Computed values

triclinic (H<sub>3</sub>O)Na<sub>3</sub>(UO<sub>2</sub>)<sub>2</sub>(SeO<sub>3</sub>)<sub>4</sub>·H<sub>2</sub>O (P-1, no. 2)
functional: r2SCAN+rVV10
bulk elastic modulus: 32 GPa